Calculated properties

MS0 predicts that Mo substituting for Cr in Sc2CrH6 [Fm-3m] (1 in 4) has a calculated widest band gap in the vicinity of the Fermi level of 0.859 eV and a calculated HOMO-LUMO energy gap ΔEHL of 0.859 eV.
MS1 gives Ti2Fe2IrRhAl2 [P-4m2] a calculated widest band gap in the vicinity of the Fermi level of 0.775 eV and a calculated HOMO-LUMO energy gap ΔEHL of 0.775 eV.
PBEsol predicts that a Na-on-Ba substitution in scheelite-type BaWO4 [I4_1/a, tetragonal] (1 of 8 replaced) has a calculated widest band gap in the vicinity of the Fermi level of 4.626 eV and a calculated HOMO-LUMO energy gap ΔEHL of 0.000 eV.
PBEsol predicts that a neutral F-site vacancy (site 5 of 5) in NaHf2VF11 [C2/m, monoclinic] (simulation box of 30 atoms) has a calculated widest band gap in the vicinity of the Fermi level of 5.031 eV and a calculated HOMO-LUMO energy gap ΔEHL of 0.788 eV.
HSE06 gives Hg2B23P10As10Sb5 [P1, triclinic] (two dopants in close proximity) a calculated widest band gap in the vicinity of the Fermi level of 0.621 eV and a calculated HOMO-LUMO energy gap ΔEHL of 0.621 eV.
Experiment gives undoped CdSe0.4Te0.6 (alloy) a band gap of 1.32 eV (minimum of gap versus composition). r2SCAN gives an I-on-Se substitution in Cd5Se2Te3 [Cm, monoclinic] (1 of 6 replaced) a calculated widest band gap in the vicinity of the Fermi level of 0.933 eV and a calculated HOMO-LUMO energy gap ΔEHL of 0.000 eV.
r2SCAN predicts that a Si-on-O substitution (6-fold site) in orthorhombic perovskite KNbO3 (1 of 18 replaced) has a calculated widest band gap in the vicinity of the Fermi level of 0.988 eV and a calculated HOMO-LUMO energy gap ΔEHL of 0.782 eV.
In the lab, MoO3 (Pnma) shows an optical gap of 3.05 eV (direct edge, optical spectra). HSE06 predicts that molybdite (MoO3) has a calculated widest band gap in the vicinity of the Fermi level of 3.272 eV and a calculated HOMO-LUMO energy gap ΔEHL of 3.272 eV.